Computed values

antiperovskite Sc3InN (space group Pm-3m, No. 221) | rev-vdW-DF2 | compression modulus: 109 GPa
Na2SiMoN4 (space group I-4, No. 82), under biaxial strain of +4.5% in the (001) plane | AM05 | effective mass of electrons: 1.06 m₀
BiTlF6 (space group R-3, No. 148) | hybrid DFT (HSE06) | computed band-gap energy: 3.95 eV
MoGa (space group I41/amd, No. 141) | r2SCAN-L | computed band-gap energy: 0.00 eV
SnMn3STe3 (space group P3m1) | WC | largest on-site spin moment: 4.603 μ_B
Rb3ClBr2 (space group P-3m1, No. 164) | MACE-MPA-0+D3(BJ) (machine-learned potential) | V/N: 38.4 A^3/atom
CoPtFe6 (space group P-6m2) | MACE-MPA-0 (machine-learned potential) (remark: not the ground state) | V/N: 12.6 A^3/atom
Ba4SrO5 (space group I4/m, No. 87) | MACE-MPA-0 (machine-learned potential) | V/N: 21.0 A^3/atom
Ti2MnIr2NiAl2 (space group P-4m2, No. 115) | DFT (r2SCAN) | computed band-gap energy: 0.00 eV
Cd2HfZrN4 (space group P2/m, No. 10) | hybrid DFT (HSE06) (remark: without LO-TO splitting) | highest-frequency Γ mode without LO–TO splitting: 639 1/cm
Ta3W2Nb3 (space group Imm2, No. 44), pressure: 12 GPa | DFT (r2SCAN) | distance from tantalum to the furthest atom in its first coordination sphere: 3.268 Å | volume strain ε_V: -4.922 %
W2MoSe4Te2 (space group P3m1, No. 156), under biaxial strain of +1.5% in the (0001) plane | HSE06+D3 | effective mass of electrons: 0.38 m₀
Mn4NiIr3 (space group I4/mmm) | hybrid DFT (HSE06) | net spin moment: 2.15 μB/atom
Nb2Mo5W5 (space group P2/c, No. 13) | hybrid DFT (HSE06) | N(E) within ~0.4 eV of E_F: 0.369 states/eV per atom
Sc2H2IBr3 (space group P3m1, No. 156) | DFT (r2SCAN) | computed E_g (direct): 2.493 eV
Ni3AuSn2Sb (space group Cm, No. 8), under biaxial strain of +2% in the (001) plane | PBEsol+DMFT | computed band-gap energy: 0.00 eV
SrRhAs (space group P213, No. 198) | rMS-RPBEl | heat of formation: -0.86 eV per atom
CsLaS2 (space group P63/mmc, No. 194) | MACE-MPA-0 (machine-learned potential) | elastic tensor component C44: 17.88 GPa | ν_H: 0.268 | longitudinal sound speed in the polycrystalline material: 3.864 km/s | S-wave velocity of the polycrystalline material: 2.175 km/s | Debye temperature (elastic): 224.7 K
C3I3P3 (space group R-3c, No. 167), pressure: 3 GPa | HSE06+D3 | computed band-gap energy: 1.82 eV
Cs2TlBiCl6 (space group Fm-3m) | hybrid DFT (HSE06) | heat of formation: -1.51 eV per atom
AlPS2 (space group P2/c, No. 13) | hybrid DFT (HSE06) (remark: doubtful: it includes the strain energy of another functional's geometry) | heat of formation: -0.32 eV per atom
C8H8BrNS2 (space group P21, No. 4) | rVV10 | effective mass of electrons: 2.19 m₀
Y3Cr5O12 (space group Ia-3d, No. 230) | DFT (r2SCAN) | net spin moment: 0.75 μB/atom
LuNi6Se8 (space group Fm-3m, No. 225) | r2SCAN-L (remark: doubtful: it includes the strain energy of another functional's geometry) | heat of formation: -0.35 eV per atom